Formula, Symmetry, Method, Formation energy [eV per atom]
tetragonal Rb₄Au₂Te, "I4/mmm, tetragonal", r²SCAN, -0.67
tetragonal TlBiFeO₃Cl, "P4/nmm, tetragonal", r2SCAN+U, -1.34